{"compound": "ZB gallium monoarsenide", "system": "C–Sn complex (C_As–Sn_Ga), charge 0", "method": "r²SCAN", "remark": "such values missed their lab check; one k-point can split like atoms by about 0.3 eV", "As 3d core-electron binding energy shift ΔCEBE referenced to defect-free bulk (initial-state model, mean of 3 atoms at a distance of 3.3 Å from the defect centre) [eV]": 0.22, "As 3d core-electron binding energy shift ΔCEBE referenced to defect-free bulk (initial-state model, mean of 5 atoms at a distance of 4.0 Å from the defect centre) [eV]": -0.05, "As 3d core-electron binding energy shift ΔCEBE referenced to defect-free bulk (initial-state model, mean of 3 atoms at a distance of 4.8 Å from the defect centre) [eV]": -0.08}
{"compound": "ruthenium monosilicide", "space_group": "Pm-3m, no. 221", "system": "one Br atom captured by the Ru monovacancy, Br next to 8 Si and 4 Ru", "method": "PBEsol on rescaled r2SCAN geometries", "remark": "not checked against measurements; the small cell strains the interstitial, raising its energy", "interstitial Br–vacancy binding energy without zero-point correction (positive = attractive) [eV]": 5.40, "Br–vacancy binding energy (relative to interstitial Br, positive for attraction, with r2SCAN ZPE correction) [eV]": 5.42}
{"compound": "amorphous Ga-Zn oxide (Ga:Zn = 1:5)", "system": "Zn atom (bonded to 5 O; to 4 O without the defect; 3.62 Å from the defect) at an O vacancy with one H 2.8 Å away (charge -1; as H on metal; the missing O was bonded to 1 Ga and 2 Zn; the metals nearest to the vacant site are Zn at 1.5 Å, Ga at 1.6 Å, Zn at 1.9 Å, Zn at 3.2 Å and Zn at 3.5 Å)", "method": "r²SCAN", "remark": "not checked against measurements; a learned potential made the glass; metals trap two of the electrons, and in HSE06 such forms are almost never as stable as charge +1; without the cell's charged background, about 0.2 eV higher per unit of positive charge; with the core hole its sign may differ", "Zn 1s binding energy shift in the initial-state approximation, relative to the Zn mean in the pristine film [eV]": -0.07, "defect-induced initial-state shift in the Zn 1s binding energy of the same atom [eV]": -0.34}
{"compound": "initially bare 4H-SiC(11-20) after adsorption of 0.9 S per nm²", "system": "1.07 nm² cell", "method": "r2SCAN+rVV10", "broken backbonds per supercell": 0}
{"compound": "gaseous Co(CO)(NO)(N2)", "system": "name: carbonyl(dinitrogen)(nitrosyl)cobalt", "method": "binary-encounter-Bethe (BEB) theory on Hartree-Fock orbitals with an ωB97M-V threshold", "remark": "not checked against measurements; its ionization threshold is unsure; spin-contaminated", "total EI cross section (8 eV) [Å²]": 0.0676, "total EI cross section (10 eV) [Å²]": 0.333, "total EI cross section (12 eV) [Å²]": 0.699, "total EI cross section (15 eV) [Å²]": 1.30, "total EI cross section (20 eV) [Å²]": 2.67}
{"compound": "the gas-phase dissociative ionization e⁻ + As(NEtMe)2(OH) → As(NEtMe)2 + OH⁺ + 2 e⁻", "method": "PBE0-D3(BJ)//ωB97X-D3(BJ)", "remark": "not checked against measurements", "thermochemical threshold at 0 K [eV]": 16.48}
{"compound": "clean CaO(100)", "system": "reaction Ca* + 2 HCl(g) + 2 NH3(g) → Ca vacancy holding 2 H + CaCl2(NH3)2(g) at a top Ca atom (originally bonded to 5 O), 1.37 nm² cell", "method": "rev-vdW-DF2//r2SCAN+rVV10", "remark": "not checked against measurements", "overall reaction energy, normalised to the number of atoms removed [eV]": -1.73}
{"compound": "bare monoclinic HfO2(-111)", "system": "reaction Si2H6 → SiH3* + SiH3* (dissociative adsorption), 1.31 nm² cell", "method": "HSE06-D3(BJ)//r2SCAN+rVV10", "remark": "not checked against measurements", "energy change on reactant adsorption (adsorbed minus separated) [eV]": -1.27, "energy of reaction from isolated reactants to product [eV]": -1.69}
{"compound": "aqueous-phase Si-Si bond-breaking reaction of HF with Si(OH)3-Si(SiH3)(GeH3)2 (a model compound for SiGe)", "system": "3 further explicit waters, etchant at 1 mol/L, associative path", "method": "PBE0-D3(BJ)/SMD//B3LYP-D4", "remark": "this method missed its lab check; the change with temperature is unreliable", "log10 of the Eyring rate constant per bond (s⁻¹) at 80 °C and 1 M etchant": 3.1}
{"compound": "hcp Ru(0001) / 1 atomic plane of rock-salt TiN(001) / hcp Ru(0001) junction", "system": "listed from the bottom up, matched at 16:11:16 surface cells, strained by up to 2.1%, each crystal's close-packed rows turned from the last one's by 4° then 4°", "method": "r²SCAN", "remark": "this method missed its lab check; an idealized interface; a layer is distorted or partly rebuilt; a lower structure may exist", "Dupré work of adhesion WA between TiN and the Ru beneath it [J m⁻²]": 2.41}
{"compound": "0.5 ML O(3-fold hollow)/W(110)-(2×1)", "system": "surface W atom (bonded to H, O and 10 W; 1.1 Å below the adsorbate-free surface's top heavy atom) beside the adsorbed product of the step N2H4 → NHNH2* + H* (N2H4 dissociates at a bond to H), coverage 0.88 per nm²", "method": "RPBE ΔSCF on r2SCAN+rVV10 geometries", "remark": "its lab check passed, but had no case like this; the product may have lower forms", "W 4f7/2 core-level binding energy (CLBE, Fermi-level reference, aligned to one measured peak) [eV]": 31.56, "ΔEB(W 4f7/2) relative to the substrate line [eV]": 0.17}
{"compound": "amorphous gallium-zinc oxide (2:1 Ga:Zn)", "system": "Ga atom (with a share of the trapped electrons; neighbours O at 1.90, 1.98, 2.03 and 2.18 Å; nearest metal Ga at 2.53 Å; 1.55 Å from the defect) at an O vacancy with one H 2.6 Å away (charge -1; as H on metal; the missing O was bonded to 3 Ga; the metals nearest to the vacant site are Ga at 1.4 Å, Ga at 1.6 Å, Ga at 2.2 Å, Ga at 3.4 Å and Zn at 3.4 Å)", "method": "r²SCAN", "remark": "not checked against measurements; a learned potential made the glass; metals trap two of the electrons; without the cell's charged background, about 0.2 eV higher per unit of positive charge; with the core hole its sign may differ", "Ga 1s binding energy shift in the initial-state approximation, relative to the Ga mean in the pristine film [eV]": 0.01, "defect-induced initial-state shift in the Ga 1s binding energy of the same atom [eV]": 0.04}
{"compound": "wurtzite gallium mononitride", "space_group": "P63mc, no. 186", "system": "Al–Mn complex (Al_Ga–Mn_Ga), charge 0, spin 2, about Cs symmetry, nucleus: Ga with 4 N at 1.92 to 1.95 Å, 3.22 Å from the atom with the most spin, mean of 2 alike", "method": "DD-PBE0 on HSE06 geometries", "remark": "the isotropic part lacks core polarization", "gallium-69 contact hyperfine constant [MHz]": 15.0, "⁶⁹Ga anisotropic hyperfine parameter b (A∥ = a + 2b) [MHz]": 0.99}
{"compound": "transformation of surface-bound Ta(NH3)F5 into surface-bound Ta(NH2)(HF)F4 on the nitrogen-terminated (10-11) face of epsilon-TaN", "method": "harmonic transition-state theory on r2SCAN+rVV10//rev-vdW-DF2", "remark": "the same calculation in rev-vdW-DF2 missed its lab check on barriers; the barrier may be far too high, as the path may not begin at the reactant's lowest pose; only an estimate, as no saddle converged", "log₁₀ of the backward rate constant kb (s⁻¹) at 300 °C": -1.1}
{"compound": "single Ag atom adsorbed on Ru(10-10)", "method": "transition-state theory on PBEsol", "remark": "the same calculation in r2SCAN+rVV10 missed its lab check on barriers", "k_hop per path along the easiest direction (T = 25 °C) [s⁻¹]": 6e+09, "k_hop per path along the easiest direction (T = 100 °C) [s⁻¹]": 2.2e+10, "k_hop per path along the easiest direction (T = 250 °C) [s⁻¹]": 9.4e+10}
{"compound": "amorphous In-Ga-Zn oxide (In:Ga:Zn = 1:4:1)", "system": "Ga atom (neighbours O at 1.77, 1.80 and 1.82 Å; nearest metal Zn at 3.12 Å; 2.39 Å from the defect) at an O vacancy (charge +2; the missing O was bonded to 1 In, 1 Ga and 1 Zn; nearest metals Ga at 2.4 Å, Zn at 2.6 Å, In at 2.6 Å, Ga at 2.8 Å and Ga at 2.9 Å)", "method": "HSE06 on r2SCAN geometries", "remark": "such values missed their lab check; a learned potential made the glass", "⁷¹Ga C_Q [MHz]": 64.6, "asymmetry ηQ of the quadrupole coupling tensor": 0.23}